DFT results

formula; system; method; remark; adsorption energy (negative if bound) [eV]
SiHCl3 adsorbed on 4H-SiC(0001), with one OH on each top Si atom; coverage 1.02 per nm², intact; ωB97M-V//r2SCAN+rVV10; "not checked against measurements; an idealized termination"; -0.40
EtSH adsorbed on Ru(0001), with a full layer of H in fcc hollows; molecular adsorption, coverage 0.99 nm⁻²; rev-vdW-DF2; not checked against measurements; -0.40